{"compound": "Ca2MnPd9", "space_group": "P4/mmm, No. 123", "method": "DFT-r2SCAN", "net magnetization [μ_B/atom]": 0.43}
{"compound": "NiPd3", "space_group": "P6_3/mmc, No. 194", "method": "DFT-r2SCAN", "net magnetization [μ_B/atom]": 0.53}